α-cristobalite SiO₂(101) surface with 4.9 single silanol groups per nm², band of the antisymmetric Mo-Cl stretch of Cl bonded to Mo (one mode per cell) at the reacting site before the step O-MoCl4* + H2O → O-MoCl3(OH)* + HCl (earlier: MoCl5 binds at O-H and loses Cl as HCl), 1.6 nm² supercell / r²SCAN+rVV10 / ⟨d⟩ of the stretching bonds: 2.246 Å / longitudinal interatomic force constant (Cartesian IFC) of the bond: 14.7 eV/Å²
Si(001)-2×1 without spectator adsorbates, band of the Ge-Cl stretch of Cl bonded to Ge (one mode per cell) at the reacting site before the step Cl* + H* → HCl(g) (at the two atoms of one dimer (Ge-Cl and Ge-H)), 2.4 nm² supercell / rev-vdW-DF2 / ⟨d⟩ of the stretching bonds: 2.210 Å